Calculated properties

We ran r²SCAN on triclinic Hf3O12Sr4Zr (P-1) and found that its hafnium 5d occupation number per atom is 1.8, its DOS-weighted average of E − E_VBM over occupied Hf 5d states is -2.61 eV, its zirconium 4d occupation number per atom is 1.8, its DOS-weighted average of E − E_VBM over occupied Zr 4d states is -2.62 eV, its oxygen 2p occupation number per atom is 5.1 and its DOS-weighted average of E − E_VBM over occupied O 2p states is -1.56 eV.
We ran r²SCAN on tetragonal N2Pa2Po (I4/mmm) and found that its polonium 6p occupation number per atom is 4.2 and its occupied Po 6p band center relative to the Fermi level is -3.52 eV.
We ran r²SCAN on tetragonal Pt4Ru5 (I4/mmm) and found that its ruthenium 4d occupation number per atom is 7.2, its occupied Ru 4d band center relative to the Fermi level is -3.20 eV, its platinum 5d occupation number per atom is 8.8 and its occupied Pt 5d band center relative to the Fermi level is -4.12 eV.
When hexagonal PdSnSr (P-62m) is calculated with r²SCAN, the palladium 4d occupation number per atom is 9.5, the occupied Pd 4d band center relative to the Fermi level is -3.01 eV, the tin 5s occupation number per atom is 1.6, the occupied Sn 5s band center relative to the Fermi level is -7.25 eV, the tin 5p occupation number per atom is 3.1 and the occupied Sn 5p band center relative to the Fermi level is -2.41 eV.
We ran r²SCAN on hexagonal Al5InLa5 (P-6m2) and found that its lanthanum 5d occupation number per atom is 2.2, its occupied La 5d band center relative to the Fermi level is -1.62 eV, its lanthanum 4f occupation number per atom is 0.1, its occupied La 4f band center relative to the Fermi level is -1.02 eV, its indium 5s occupation number per atom is 1.2 and its occupied In 5s band center relative to the Fermi level is -5.08 eV.
We ran r²SCAN on Ca2Mg2Pd15 (R-3m) and found that its palladium 4d occupation number per atom is 9.4 and its occupied Pd 4d band center relative to the Fermi level is -2.57 eV.
We ran r²SCAN on NaPH (P1) and found that its phosphorus 3p occupation number per atom is 3.9, its DOS-weighted average of E − E_VBM over occupied P 3p states is -2.26 eV, its hydrogen 1s occupation number per atom is 1.0 and its DOS-weighted average of E − E_VBM over occupied H 1s states is -6.32 eV.
We ran r²SCAN on HfNb2C3 (P-3m1) and found that its hafnium 5d occupation number per atom is 2.8, its niobium 4d occupation number per atom is 3.8, its carbon 2p occupation number per atom is 3.3 and its occupied C 2p band center relative to the Fermi level is -4.14 eV.
We ran r²SCAN on hexagonal Hf5In3P (P63/mcm) and found that its phosphorus 3p occupation number per atom is 3.6 and its occupied P 3p band center relative to the Fermi level is -4.37 eV.
When tetragonal Ag6GaSn (P4/mmm) is calculated with r²SCAN, the silver 4d occupation number per atom is 9.8, the occupied Ag 4d band center relative to the Fermi level is -5.04 eV, the gallium 4s occupation number per atom is 1.5, the occupied Ga 4s band center relative to the Fermi level is -6.34 eV, the gallium 4p occupation number per atom is 2.5 and the occupied Ga 4p band center relative to the Fermi level is -3.29 eV.
We ran r2SCAN+U on trigonal CrO8P2Y (P-3m1) and found that its yttrium 4d occupation number per atom is 1.0, its DOS-weighted average of E − E_VBM over occupied Y 4d states is -3.47 eV, its chromium 3d occupation number per atom is 4.0, its DOS-weighted average of E − E_VBM over occupied Cr 3d states is -2.31 eV, its phosphorus 3p occupation number per atom is 1.0 and its DOS-weighted average of E − E_VBM over occupied P 3p states is -5.55 eV.
When rhombohedral Ga3MnNi4 (R-3m) is calculated with r²SCAN, the manganese 3d occupation number per atom is 5.6, the occupied Mn 3d band center relative to the Fermi level is -3.10 eV, the nickel 3d occupation number per atom is 8.9, the occupied Ni 3d band center relative to the Fermi level is -2.22 eV, the gallium 4s occupation number per atom is 1.2 and the occupied Ga 4s band center relative to the Fermi level is -7.74 eV.
We ran r²SCAN on trigonal CGa6Ta10 (P-31m) and found that its tantalum 5d occupation number per atom is 4.0, its occupied Ta 5d band center relative to the Fermi level is -2.38 eV, its gallium 4s occupation number per atom is 1.0, its occupied Ga 4s band center relative to the Fermi level is -7.27 eV, its gallium 4p occupation number per atom is 2.4 and its occupied Ga 4p band center relative to the Fermi level is -3.05 eV.
We ran r²SCAN on cubic PtRh5Te8 (F-43m) and found that its platinum 5d occupation number per atom is 9.1, its occupied Pt 5d band center relative to the Fermi level is -3.15 eV, its rhodium 4d occupation number per atom is 8.4, its occupied Rh 4d band center relative to the Fermi level is -2.58 eV, its tellurium 5s occupation number per atom is 1.8 and its occupied Te 5s band center relative to the Fermi level is -11.83 eV.
We ran r²SCAN on orthorhombic PdSn6Sr2 (Amm2) and found that its palladium 4d occupation number per atom is 9.4, its occupied Pd 4d band center relative to the Fermi level is -3.36 eV, its tin 5s occupation number per atom is 1.5, its occupied Sn 5s band center relative to the Fermi level is -7.14 eV, its tin 5p occupation number per atom is 2.8 and its occupied Sn 5p band center relative to the Fermi level is -2.40 eV.
We ran r2SCAN+rVV10 on orthorhombic La3OSn (Cmmm) and found that its lanthanum 5d occupation number per atom is 2.0, its occupied La 5d band center relative to the Fermi level is -1.96 eV, its lanthanum 4f occupation number per atom is 0.2, its occupied La 4f band center relative to the Fermi level is -2.04 eV, its tin 5s occupation number per atom is 1.4 and its occupied Sn 5s band center relative to the Fermi level is -7.21 eV.
We ran r²SCAN on orthorhombic P2TiW (Imm2) and found that its titanium 3d occupation number per atom is 3.0, its occupied Ti 3d band center relative to the Fermi level is -2.40 eV, its tungsten 5d occupation number per atom is 5.2, its occupied W 5d band center relative to the Fermi level is -3.26 eV, its phosphorus 3p occupation number per atom is 3.6 and its occupied P 3p band center relative to the Fermi level is -4.28 eV.
We ran r²SCAN on orthorhombic CoSbSe (Pmn21) and found that its cobalt 3d occupation number per atom is 7.9, its occupied Co 3d band center relative to the Fermi level is -2.01 eV, its antimony 5s occupation number per atom is 1.7, its occupied Sb 5s band center relative to the Fermi level is -9.69 eV, its antimony 5p occupation number per atom is 3.1 and its occupied Sb 5p band center relative to the Fermi level is -3.77 eV.
When monoclinic Cl3NTm2 (C2/m) is calculated with r2SCAN+rVV10, the thulium 5d occupation number per atom is 1.4, the DOS-weighted average of E − E_VBM over occupied Tm 5d states is -2.77 eV, the nitrogen 2p occupation number per atom is 4.1, the DOS-weighted average of E − E_VBM over occupied N 2p states is -1.16 eV, the chlorine 3p occupation number per atom is 5.4 and the DOS-weighted average of E − E_VBM over occupied Cl 3p states is -3.53 eV.
When Ti2Co3Si (P63/mmc) is calculated with r²SCAN, the titanium 3d occupation number per atom is 2.9, the occupied Ti 3d band center relative to the Fermi level is -2.17 eV, the cobalt 3d occupation number per atom is 7.9, the occupied Co 3d band center relative to the Fermi level is -2.07 eV, the silicon 3p occupation number per atom is 3.2 and the occupied Si 3p band center relative to the Fermi level is -4.27 eV.
When orthorhombic AlGaS3 (Pnma) is calculated with r²SCAN, the gallium 4s occupation number per atom is 0.9, the DOS-weighted average of E − E_VBM over occupied Ga 4s states is -7.14 eV, the gallium 4p occupation number per atom is 1.7, the aluminum 3p occupation number per atom is 1.7, the sulfur 3p occupation number per atom is 4.6 and the DOS-weighted average of E − E_VBM over occupied S 3p states is -2.24 eV.
When monoclinic Ba2N2Te (C2/m) is calculated with r2SCAN+rVV10, the tellurium 5p occupation number per atom is 5.3 and the DOS-weighted average of E − E_VBM over occupied Te 5p states is -1.88 eV.
We ran r²SCAN on Y3Au2Zn3 (Cmcm) and found that its yttrium 4d occupation number per atom is 2.3, its occupied Y 4d band center relative to the Fermi level is -2.10 eV, its gold 5d occupation number per atom is 9.6, its occupied Au 5d band center relative to the Fermi level is -5.14 eV, its zinc 3d occupation number per atom is 9.9 and its occupied Zn 3d band center relative to the Fermi level is -7.40 eV.
When monoclinic Fe11SiY (C2/m) is calculated with r²SCAN, the yttrium 4d occupation number per atom is 2.3, the occupied Y 4d band center relative to the Fermi level is -2.40 eV, the iron 3d occupation number per atom is 6.8, the occupied Fe 3d band center relative to the Fermi level is -2.48 eV, the silicon 3p occupation number per atom is 3.3 and the occupied Si 3p band center relative to the Fermi level is -4.24 eV.